DFT results

C14 YOs2 [P63/mmc] by RPBE (remark: not checked against measurements; the lattice has imaginary phonons at 295 K in one or more functionals) => Sharvin conductance per unit area through the (0001) plane 0.873 ×10¹⁵ S/m², Sharvin conductance per unit area through the (10-10) plane 0.583 ×10¹⁵ S/m², Sharvin conductance per unit area through the (11-20) plane 0.592 ×10¹⁵ S/m², Sharvin conductance per unit area through the (10-11) plane 0.706 ×10¹⁵ S/m², average Sharvin conductance per unit area over all plane orientations 0.728 ×10¹⁵ S/m²
Lu7Pd2Te2 [Imm2], r2SCAN structure, axes a < c < b by PBEsol => Sharvin conductance per unit area through the (111) plane 0.407 ×10¹⁵ S/m²
OsHfP [P-62m] by r2SCAN + spin-orbit coupling (remark: not checked against measurements; the lattice has imaginary phonons at 295 K in one or more functionals) => Sharvin conductance per unit area through the (0001) plane 0.595 ×10¹⁵ S/m², Sharvin conductance per unit area through the (10-10) plane 0.250 ×10¹⁵ S/m², Sharvin conductance per unit area through the (11-20) plane 0.244 ×10¹⁵ S/m², Sharvin conductance per unit area through the (10-11) plane 0.517 ×10¹⁵ S/m², average Sharvin conductance per unit area over all plane orientations 0.397 ×10¹⁵ S/m²
tetragonal WB by r2SCAN + spin-orbit coupling (remark: not checked against measurements) => Sharvin conductance per unit area through the (001) plane 0.543 ×10¹⁵ S/m², Sharvin conductance per unit area through the (100) plane 0.749 ×10¹⁵ S/m², Sharvin conductance per unit area through the (110) plane 0.719 ×10¹⁵ S/m², Sharvin conductance per unit area through the (101) plane 0.746 ×10¹⁵ S/m², Sharvin conductance per unit area through the (111) plane 0.718 ×10¹⁵ S/m², average Sharvin conductance per unit area over all plane orientations 0.689 ×10¹⁵ S/m²
ReCoB [Pnma] by r2SCAN + spin-orbit coupling (remark: not checked against measurements; the lattice has imaginary phonons at 295 K in one or more functionals) => Sharvin conductance per unit area through the (111) plane 0.564 ×10¹⁵ S/m², average Sharvin conductance per unit area over all plane orientations 0.474 ×10¹⁵ S/m²
Ta3B4 [Immm] by r2SCAN + spin-orbit coupling (remark: not checked against measurements) => Sharvin conductance per unit area through the (001) plane 0.581 ×10¹⁵ S/m², Sharvin conductance per unit area through the (100) plane 0.750 ×10¹⁵ S/m², Sharvin conductance per unit area through the (010) plane 0.676 ×10¹⁵ S/m², Sharvin conductance per unit area through the (110) plane 0.683 ×10¹⁵ S/m², Sharvin conductance per unit area through the (101) plane 0.744 ×10¹⁵ S/m², Sharvin conductance per unit area through the (011) plane 0.671 ×10¹⁵ S/m²
Nb5B6 [Cmmm], with the a axis shorter than b by PBEsol (remark: not checked against measurements) => Sharvin conductance per unit area through the (111) plane 0.593 ×10¹⁵ S/m², average Sharvin conductance per unit area over all plane orientations 0.608 ×10¹⁵ S/m²